Within HSE, Sr3(AsO4)2 (R-3m) is found to have a computed Eg (direct) of 6.25 eV, a computed band-gap energy (incl. SOC) of 6.16 eV, a ρ_calc of 4.93 g/cm^3 and an energy relative to competing phases of -131 meV/atom.
Cd2TeBr3 (P21/c, monoclinic) was studied in HSE, where its computed Eg (direct) equals 3.09 eV.
Zn8SbO5(BO3)2(OH)3 (C2) was studied in r²SCANh, where its computed Eg (direct) equals 1.58 eV, its computed band-gap energy (incl. SOC) equals 1.56 eV, its ρ_calc equals 4.20 g/cm^3 and its energy relative to competing phases equals 134 meV/atom.
Within r²SCAN, Be2GeSiP4 (I-4, tetragonal) is found to have a computed Eg (direct) of 1.54 eV.
Within HSE, InBiS2 (P-1, triclinic) is found to have a computed Eg (direct) of 1.27 eV and a computed band-gap energy (incl. SOC) of 1.21 eV.
Within HSE06+D3, PbLi2GeO4 (I-42m, tetragonal) is found to have a computed Eg (direct) of 4.38 eV, a computed band-gap energy (incl. SOC) of 3.24 eV, a ρ_calc of 6.37 g/cm^3 and an energy relative to competing phases of 58 meV/atom.
Ti2Sr5N6 (P-1, triclinic) was studied in HSE, where its computed Eg (direct) equals 2.74 eV, its computed band-gap energy (incl. SOC) equals 2.43 eV, its ρ_calc equals 4.52 g/cm^3 and its energy relative to competing phases equals -16 meV/atom.
As measured, TiMnO3 (R-3) has a density of 4.58 g/cm³ (pyrophanite, calculated from lattice constants, X-ray cell). Within HSE, pyrophanite (TiMnO3) is found to have a computed Eg (direct) of 3.76 eV, a ρ_calc of 4.63 g/cm^3 and an energy relative to competing phases of -22 meV/atom.
As measured, ZnGeN2 (Pna21) has a band gap of 3.3 eV (orthorhombic, direct). orthorhombic ZnGeN2 (Pna21, orthorhombic) was studied in HSE, where its computed Eg (direct) equals 3.30 eV.
Within HSE, 1T-Sc2CCl2 is found to have a computed Eg (direct) of 2.01 eV.
Within HSE, thortveitite-type Cd2As2O7 (C2/m) is found to have a computed Eg (direct) of 4.17 eV.
Within HSEsol, SnGa4Sb2Se (I-42m, tetragonal) is found to have a computed Eg (direct) of 0.69 eV, a ρ_calc of 5.52 g/cm^3 and an energy relative to competing phases of 46 meV/atom.